formula; symmetry; case; method; remark; result
α-quartz SiO2; No. 154; (H_i + Mg_Si) complex, charge 0, spin 1/2, about C1 symmetry, nucleus: O with 2 Si at 1.61 Å, 2.62 Å from the atom with the most spin; DD-PBE0 on HSE06 geometries; -; "isotropic ¹⁷O hyperfine coupling a -5.87 MHz; axial ¹⁷O hyperfine coupling b (A∥ = a + 2b) -2.06 MHz; quadrupole coupling eQVzz/h of ¹⁷O -5.41 MHz; net spin on the atom (in its Voronoi cell) 0.010 electrons"
a-InGaZnO4 obtained at a quenching rate of 3 K ps⁻¹; -; Zn atom (bonded to 4 O at 1.92 to 1.95 Å), quenched sample no. 5, free of defects; LAK on r2SCAN geometries; "such values missed their lab check; a learned potential made the glass"; quadrupole coupling C_Q of ⁶⁷Zn 12.4 MHz